Computed values

VMn2AlO6 [R3] was studied in BLYP (remark: not the ground state), where its largest atomic spin magnetic moment equals 4.066 Bohr magnetons. MnZnTe2 [P-4m2] was studied in GGA-PBE, where its largest atomic spin magnetic moment equals 3.995 Bohr magnetons. BiMn2VO7 [Cm] (+1% biaxial strain parallel to (001)) was studied in GGA-PBE, where its largest atomic spin magnetic moment equals 3.608 Bohr magnetons, its E(ε) − E(0) equals 1.610 meV/atom and its avg. in-plane stress (+ = tension) equals 2.292 GPa. Within GGA-PBEsol, NaLiMn3O6 [C2] ([100] axis strained uniaxially by +3%) is found to have a largest atomic spin magnetic moment of 3.514 Bohr magnetons, an E(ε) − E(0) of 3.231 meV/atom and a uniaxial stress (+ tensile, − compressive) of 3.557 GPa. NiIn2O4 [Fd-3m] was studied in HSEsol, where its largest atomic spin magnetic moment equals 1.690 Bohr magnetons. CrTaO4 [I41md] ((001) biaxial strain, ε_∥ = +3%, ε_⊥ = 0) was studied in GGA-PBE, where its largest atomic spin magnetic moment equals 3.019 Bohr magnetons. Within GGA-PBE, K2MgCrF6 [I4/mmm] (at 5 GPa) is found to have a largest atomic spin magnetic moment of 3.672 Bohr magnetons. CuInF4 [R-3m] was studied in GGA-PBEsol, where its largest atomic spin magnetic moment equals 0.146 Bohr magnetons. Co2Te3O9 [P63/m] was studied in r²SCAN, where its largest atomic spin magnetic moment equals 3.040 Bohr magnetons. In experiments on MnAl2O4 (Fd-3m), the ordered moment is 3.3 μB (spinel, for Mn, neutron diffraction). galaxite (MnAl2O4) was studied in GGA-PBEsol (remark: not the ground state), where its largest atomic spin magnetic moment equals 4.277 Bohr magnetons. Within PBE+U, Mn5AgF12 [Cmmm] is found to have a largest atomic spin magnetic moment of 4.680 Bohr magnetons. Gd2CoSi3 [P6/mmm] was studied in PBE+U, where its largest atomic spin magnetic moment equals 6.920 Bohr magnetons.